Simulation summary

CaMgMo₆S₈ [P1, #1] was studied in r²SCAN's bands and phonons, by Fröhlich's formula, where its Fröhlich coupling α of the more strongly coupled carrier, with r2SCAN's phonons equals 0.7.
Li₂CdSiSe₄ [P4̄2₁m, #113] was studied in r²SCAN's bands and phonons, by Fröhlich's formula, where its Fröhlich coupling α of the more strongly coupled carrier, with r2SCAN's phonons equals 1.8.
w-BAs was studied in r²SCAN's bands and phonons, by Fröhlich's formula, where its Fröhlich coupling α of the more strongly coupled carrier, with r2SCAN's phonons equals 0.0.
AgScS₂ [P3m1, #156] was studied in r²SCAN's bands and phonons, by Fröhlich's formula, where its Fröhlich coupling α of the more strongly coupled carrier, with r2SCAN's phonons equals 1.6.